First-principles data

Crystal & Symmetry & Case & Theory & Remark & Result \\
\hline
amorphous InGaZnO_x (In/Ga/Zn molar ratio 1/3/2) & - & O atom (bonded to 1 Ga and 2 Zn at 1.85 to 1.95 Å), defect-free, melt-quenched sample 1 & LAK on r²SCAN geometries & such values missed their lab check; a learned potential made the glass & C_Q(¹⁷O) 4.17 MHz \\
zinc-blende AlAs & F-43m & S on As's site, charge +1, no free-carrier scattering & r²SCAN + T-matrix and Boltzmann transport & this method missed its lab check on dopants that give free carriers; the defect's scattering is probably a little low & k_L (300 K, defect conc. 1e17 cm⁻³) 100 W/(m·K); phonon heat conductivity for 1 × 10¹⁸ defects per cubic centimetre at room temperature 99.4 W/(m·K); lattice thermal conductivity (LTC) with 1 × 10^19 defects/cm^3 at room temperature 91.4 W/(m·K); lattice thermal conductivity at room temperature for a defect concentration of 1 × 10²⁰ cm⁻³ 61.6 W/(m·K); κ_L at room temperature with 1 × 10²¹ defects/cm³ 27.1 W/(m·K) \\
4H-SiC & P63mc, no. 186 & arsenic at the silicon position next to a vacancy on the silicon sublattice, 4H polytype, charge -1, spin 1, on the quasi-cubic site of Si and the quasi-cubic site of Si, about C1 symmetry, nucleus: Si with 4 C at 1.83 to 1.90 Å, 1.83 Å from the atom with the most spin, the lower in isotropic coupling's size of 2 such & r²SCAN on HSE06 geometries & - & Voronoi spin population of the atom 0.002 electrons \\
gas-phase dissociative electron attachment e⁻ + Si(O)MeCl → SiMeCl⁻ + O & - & - & B2GP-PLYP-D3(BJ)//ωB97X-D3(BJ) & not checked against measurements & E_th (thermochemical, 0 K) 5.34 eV \\
S adsorbed on clean Ir(111), coverage 5.2 nm⁻² & - & reaction H2S(g) → S(surface) + H2(g), in-plane supercell area: 0.76 nm2 & r²SCAN+rVV10 & this method missed its lab check & mean ΔE_rxn from zero up to this coverage -2.42 eV \\
Cl substituting for Mo at the coincidence interface of tetragonal MoSi2(110) with β-Si3N4(0001) & - & most open Mo site substituted (one solute per 0.53 nm²), 3:1 commensurate cells, misorientation 29.9°, Si3N4 strains 3.1% and 2.8% & DFT (r2SCAN) & not checked against measurements; an idealized interface, with no sites tried inside the Si3N4 & solute binding energy relative to a substitutional site in bulk MoSi2, negative if bound -5.85 eV \\
halite-type AlN with indium replacing 41.7% of the host cations & - & σ = 0, single SQS configuration, Al28In20N48 & r²SCAN+rVV10 & - & unit-cell volume per cation site 20.48 Å^3 \\
HfZrO4 & Cmmm & interstitial B & r²SCAN with HSE06 band edges & a lower state may be missing; the carriers may be the host's own; a charge may not be stable; a further charge may be stable & lowest stable defect charge state -5 e \\